DFT results

## arsenic vacancy with 2 added hydrogen atoms near the interface of Al₂O₃ on Ga-terminated GaAs(001), 1.7 Å into the GaAs from interface 1, the upper cation-terminated (001) face of GaAs against Al2O3
DFT-r2SCAN results
remark: one site in one model; shallow levels aren't counted; includes a wider rearrangement of the stack
stable charge with the Fermi level at the VBM of GaAs: 1 e
stable charge with the Fermi level at the CBM of GaAs: -1 e